Al₃GaSc₃N₇ (R3m, no. 160), +2% [11̄00] uniaxial strain by GGA-PBEsol -> volume 9.8 Å3/atom
Ca3GeO (Imma), +2% uniaxial strain along [100], other dimensions held by HSE -> mean NN distance 2.528 Å, shortest center-to-vertex distance in the Ca coordination polyhedron 2.369 Å, d_max from Ca to its first coordination shell 2.390 Å
Zn₄MgSSe₄ (R3m, no. 160), biaxial ε∥ = -0.75%, (101̄0) plane by MACE-MPA-0 (machine-learned potential) -> volume 23.5 Å3/atom
ZrNiO₃ (R3̄, no. 148) by MACE-MPA-0 (machine-learned potential) -> stiffness matrix element C44 71.88 GPa, polycrystalline Poisson's ratio ν (Hill average) 0.302, polycrystalline P-wave velocity 6.609 km s⁻¹, speed of sound (shear waves, polycrystal) 3.520 km s⁻¹, elastic Debye temperature θD 514.0 K
ZrNiGeAs (P4/nmm, no. 129), shear strain of +1.5% between the [110] and [001] directions by r²SCAN -> electronic density of states near the Fermi level (within about 0.2 eV) 0.597 states/eV per atom, spin polarization near the Fermi level -53.49 %, largest local magnetic moment (spin contribution) 0.271 Bohr magnetons
Hf₃GeN (Cmcm, no. 63), biaxial ε∥ = +0.8%, (100) plane by r²SCAN -> calculated VBM–CBM gap 0.00 eV
α-gallium oxide, shear strain of +2.25% between the [0001] and [112̄0] directions by GGA-PBEsol -> elastic strain energy 1.247 meV per atom, shear stress τ 1.806 GPa
W₂NiLa₂Sr₂O₁₂ (R3̄m, no. 166) by r²SCAN -> volume 12.6 Å3/atom
Bi₂SnIn₉ (P4/mmm, no. 123), biaxial ε∥ = -0.5%, (001) plane by LDA -> calculated VBM–CBM gap 0.00 eV
AlSnMg₆ (P4/mmm, no. 123) by vdW-DF2 -> electronic density of states near the Fermi level (within about 0.2 eV) 0.437 states/eV per atom
Zn₃PbTe₄ (I4̄2m, no. 121) by r2SCAN0 -> calculated lowest direct band-gap energy E_dir 3.018 eV
AlH2Br (C2/m) by MS-PBEl -> calculated VBM–CBM gap 5.12 eV
Ag₂PtTi (P2₁/m, no. 11) by EAM (force field) -> B0 128 GPa
FeCuLuBaO₅ (P4mm, no. 99), -0.75% [110] uniaxial strain by MACE-MPA-0 (machine-learned potential) (remark: not the ground state) -> elastic strain energy 0.614 meV per atom, longitudinal stress in uniaxial tension (+) or compression (−) -1.929 GPa
Al₃CoMn₂ (P4/mmm, no. 123) by PET-OMat-S (machine-learned potential) -> B0 150 GPa
MoZnF₆ (R3̄, no. 148) by r²SCAN -> largest local magnetic moment (spin contribution) 1.714 Bohr magnetons
MgIn2HfO6 (R-3), -1% uniaxial strain along [1-100] by HSE -> volume 12.3 Å3/atom
FeCdRbCsH₆ (P3m1, no. 156), with the lattice vectors of CsRbMgFeH₆ by LMBJ -> effective mass of electrons 1.78 mₑ
Al₄N₃P (R3m, no. 160) by r²SCAN -> reflectance at 589 nm 13.63 %, index of refraction at 589 nm 2.136, optical constant k at λ = 589 nm 0.240, index of refraction at 193 nm 2.709, optical constant k at λ = 193 nm 1.653
MnCd₂PN₄ (Fmm2, no. 42) by r²SCAN -> B0 159 GPa
RhCaO₆Br (P312, no. 149) by RPA@r2SCAN -> formation enthalpy -0.82 eV per atom
GaIn₄As₃Sb₂ (Imm2, no. 44) by GGA-PBEsol -> electronic density of states near the Fermi level (within about 0.2 eV) 0.541 states/eV per atom
ordered TaW₄.₅Mo₀.₅ (P3̄m1, no. 164), +1.6% biaxial strain parallel to (112̄0), zero out-of-plane strain by EAM (force field) -> elastic strain energy 16.12 meV per atom, avg. in-plane stress (+ = tension) 9.605 GPa
Sr2Cu2SnSe5 (C2/m) by PET-OMat-S (machine-learned potential) -> lowest zone-center optical phonon frequency (negative if imaginary) 33.48 cm⁻¹